Calculated properties

ωB97M-V//r2SCAN+rVV10 predicts that the reaction Zn* + 2 F* + 2 Sn(acac)2(g) → Zn vacancy + Zn(acac)2(g) + 2 SnF(acac)(g) at a top Zn atom (originally bonded to 5 F) on ZnF2(101) (1.32 nm² cell) (remark: r2SCAN+rVV10 missed its lab check on which materials etch) has an overall energy of reaction per atom etched of 2.15 eV.
r2SCAN+rVV10 predicts that polar o-ZrO$_2$ co-doped with cation-site Sc (3.12%) and anion-site H (1.56%) (stress-free, one SQS (Zr$_{31}$ScO$_{63}$H), homogeneous switching, polar layers become spacers and spacers become polar) (remark: not checked against measurements) has an energy offset of the reversed-polarization state from the starting state, without dopant migration of 9.7 meV per formula unit and a P$_s$ along c (ΔP/2) of 52.8 μC/cm2.
rev-vdW-DF2 predicts that an ordered monolayer of the alcohol C4H10O (R-OH → RO* + H*, R = butyl, H* on a surface anion) on bare hexagonal La2O3(0001) (4.99 molecules per nm², 2 per cell) (remark: this kind of calculation missed its lab check; such changes were mostly too negative; includes a rearrangement of the surface) has a coating-induced vacuum level shift without band bending of -0.90 eV.
binary-encounter-Bethe (BEB) theory on G0W0 levels//ωB97X-D3(BJ) gives gaseous Hf(NHMe)(NMe2)3 (name: tris(dimethylamido)(methylamido)hafnium) (remark: not checked against measurements) a total electron impact ionisation cross-section at 50 eV of 36.0 Å², a total electron impact ionisation cross-section at 70 eV of 37.9 Å², a total electron impact ionisation cross-section at 100 eV of 36.6 Å², a total electron impact ionisation cross-section at 200 eV of 28.9 Å², a total electron impact ionisation cross-section at 500 eV of 16.8 Å² and a total electron impact ionisation cross-section at 1000 eV of 10.2 Å².
DD-PBE0 on HSE06 geometries predicts that the $\mathrm{V_{O}}$-$\mathrm{Si_{Zr}}$ associate in monoclinic ZrO$_2$ (charge -1, spin 1/2, on the O site with 3 Zr at a mean 2.09 Å, about C1 symmetry, nucleus: Si with 2 O at 1.69 to 1.72 Å and 1 Zr at 2.77 Å, part of the defect and with the most spin) (remark: the isotropic part lacks core polarization) has an isotropic hyperfine constant a(²⁹Si) of -689 MHz and an anisotropic HF interaction constant b for ²⁹Si (defined by A∥ = a + 2b) of -59.4 MHz.
r2SCAN+rVV10 predicts that the reaction O-H* + Si2Cl6 → O-Si(SiCl3)Cl2* + HCl (first ligand exchange; SiCl3 = trichlorosilyl) on hydroxylated cubic bixbyite Y$_2$O$_3$(111) with 3.1 bridging OH groups per nm² (1.94 nm² surface cell) has a ZPE correction to the adsorption energy of the unreacted adsorbed state of 0.07 eV.
r2SCAN on HSE06 geometries predicts that Cd on Ga's site next to Mg on Ga's site in wurtzite GaN (P63mc) (charge 0, spin 1, about Cs symmetry, nucleus: Ga with 4 N at 1.93 to 1.96 Å, 5.2 Å from the atom with the most spin) has an e²qQ/h for ⁶⁹Ga of 7.48 MHz and an atomic spin population (Voronoi partitioning) of -0.002 electrons.
HSE06 hybrid DFT predicts that Ta on Hf's site next to Y on Hf's site in monoclinic HfO2 (P21/c) (charge -1, spin 1/2, about C1 symmetry, nucleus: Hf with 7 O at 2.06 to 2.25 Å, 3.43 Å from the atom with the most spin) has an atomic spin population (Voronoi partitioning) of 0.008 electrons and a d-orbital spin population in the atom's PAW sphere of 0.008 electrons.